- Sn4SiCGe4 in P1, +1% biaxial strain parallel to (001): PBEsol energy relative to the unstrained cell 1.735 meV/atom, mean in-plane stress, positive in tension 1.272 GPa
- RhGa in P2_13, -1% biaxial strain parallel to (001): PBEsol energy relative to the unstrained cell 2.962 meV/atom, mean in-plane stress, positive in tension -3.185 GPa
- Ta5Nb3 in P4/mmm, +1.5% biaxial strain in the (001) plane: r2SCAN (remark: doubtful) energy relative to the unstrained cell 6.987 meV/atom
- Cu2MnGeS4 in I-42m, -1% biaxial strain in the (001) plane: SevenNet-0 (machine-learned potential) energy relative to the unstrained cell 0.724 meV/atom, mean in-plane stress, positive in tension -0.597 GPa
- In3Ga5Sb5As3 in Pmm2, +1.5% (100) biaxial strain, out-of-plane dimension fixed: vdW-DF2 energy relative to the unstrained cell 3.598 meV/atom, mean in-plane stress, positive in tension 1.176 GPa
- Co5Pd4Ni in P3m1, ε_[1-100] = +2%, uniaxial: PET-OMat-S (machine-learned potential) energy relative to the unstrained cell 3.081 meV/atom, uniaxial stress, positive in tension 3.826 GPa
- B8 BaO, -2.4% biaxial strain parallel to (11-20): CHGNet 0.3.0+D3(BJ) (machine-learned potential) energy relative to the unstrained cell 7.701 meV/atom, mean in-plane stress, positive in tension -2.422 GPa
- bismite (Bi2O3), +4.5% biaxial strain parallel to (001): SevenNet-l3i5 (machine-learned potential) energy relative to the unstrained cell 15.09 meV/atom, mean in-plane stress, positive in tension 2.672 GPa
- HfTiIr4Zn2 in I-4m2, -1.6% biaxial strain parallel to (001): PET-OMat-S (machine-learned potential) energy relative to the unstrained cell 1.789 meV/atom, mean in-plane stress, positive in tension -0.829 GPa
- C40 TiSi2 in P6222, -1% biaxial strain in the (10-10) plane: PET-MAD-S 1.6 (machine-learned potential) energy relative to the unstrained cell 3.054 meV/atom, mean in-plane stress, positive in tension -3.604 GPa
- rocksaline MgMoN2, +1.5% shear deformation between [11-20] and [0001]: AM05 energy relative to the unstrained cell 1.194 meV/atom, shear stress 2.658 GPa
- Hf2TiRu in P4/mmm, -0.75% biaxial strain parallel to (001): MACE-MPA-0 (machine-learned potential) energy relative to the unstrained cell 1.430 meV/atom, mean in-plane stress, positive in tension -1.673 GPa
- OsReO6, sheet, under an in-plane biaxial strain of +3.2%: r2SCAN (remark: doubtful: two programs disagree under PBEsol) energy relative to the unstrained cell 36.25 meV/atom
- C2H4O2SSe in Pc, -3% uniaxial strain along [010], other dimensions held: r2SCAN+D3(BJ) energy relative to the unstrained cell 1.051 meV/atom, uniaxial stress, positive in tension -1.022 GPa
- UNi4Al in F-43m, +2% biaxial strain parallel to (001): BEEF-vdW energy relative to the unstrained cell 6.245 meV/atom, mean in-plane stress, positive in tension 3.550 GPa
- Mg5NiIn in P4/mmm, +1.5% biaxial strain parallel to (001): N12 (remark: doubtful) energy relative to the unstrained cell 1.264 meV/atom
- monoclinic Cu2GeS3, -3% biaxial strain parallel to (100): PBEsol (remark: doubtful: two programs disagree under PBEsol) energy relative to the unstrained cell 17.91 meV/atom
- Cd5SSeTe3 in R3m, +3% biaxial strain parallel to (0001): PBEsol energy relative to the unstrained cell 12.15 meV/atom, mean in-plane stress, positive in tension 2.162 GPa
- PbZrO3 in P2_1/m, ε_[010] = -2.4%, uniaxial: PET-OMAD-S (machine-learned potential) energy relative to the unstrained cell 3.527 meV/atom, uniaxial stress, positive in tension -3.542 GPa
- Y3Cu4Ge4 in Immm, ε_[001] = +3%, uniaxial: PET-OMat-S (machine-learned potential) energy relative to the unstrained cell 8.233 meV/atom, uniaxial stress, positive in tension 4.829 GPa
- CuGaTeS in Cc, +1% biaxial strain parallel to (001): PET-MAD-S 1.6 (machine-learned potential) energy relative to the unstrained cell 1.055 meV/atom, mean in-plane stress, positive in tension 0.729 GPa
- YbCo2Ga2 in I4/mmm, -2% biaxial strain parallel to (001): r2SCAN energy relative to the unstrained cell 4.641 meV/atom
- H4Hg2N2BrCl in Pmm2, +2.4% (001) biaxial strain, out-of-plane dimension fixed: PET-OMAD-S (machine-learned potential) energy relative to the unstrained cell 4.035 meV/atom, mean in-plane stress, positive in tension 1.645 GPa
- tetragonal HfO2, +1.5% shear deformation between [001] and [110]: PET-OMat-S+D3(BJ) (machine-learned potential) energy relative to the unstrained cell 0.235 meV/atom, shear stress 0.420 GPa
- stannite-type Cu2HgSnTe4, +3% biaxial strain parallel to (100): r2SCAN energy relative to the unstrained cell 8.839 meV/atom, mean in-plane stress, positive in tension 1.551 GPa
- TiO2(B) in C2/m, +1% uniaxial strain along [100]: GFN1-xTB (tight binding) energy relative to the unstrained cell 0.559 meV/atom, uniaxial stress, positive in tension 1.673 GPa
- PuRu in Pm-3m, uniaxial ε_[110] = +2.4%, ε_⊥ = 0: PET-OMat-S (machine-learned potential) energy relative to the unstrained cell 5.237 meV/atom, uniaxial stress, positive in tension 3.530 GPa
- Au5Zn3 in P4/mmm, +1.5% biaxial strain parallel to (001): PET-MAD-S 1.6 (machine-learned potential) energy relative to the unstrained cell 1.221 meV/atom, mean in-plane stress, positive in tension 0.844 GPa
- SrAg2SnS3Se in P1, +1.5% uniaxial strain along [010]: PET-OMat-S (machine-learned potential) energy relative to the unstrained cell 0.353 meV/atom, uniaxial stress, positive in tension 0.273 GPa
- C4H8N2O2Se in P-1, +1% (010) biaxial strain, out-of-plane dimension fixed: rVV10 energy relative to the unstrained cell 0.248 meV/atom, mean in-plane stress, positive in tension 0.360 GPa
- hcp Ru, +0.8% biaxial strain parallel to (0001): CHGNet 0.3.0 (machine-learned potential) energy relative to the unstrained cell 1.809 meV/atom, mean in-plane stress, positive in tension 2.884 GPa
- Sb4S3Se2Te in P3m1, ε_[1-100] = +0.75%, uniaxial: r2SCAN+D3(BJ) energy relative to the unstrained cell 0.310 meV/atom, uniaxial stress, positive in tension 0.510 GPa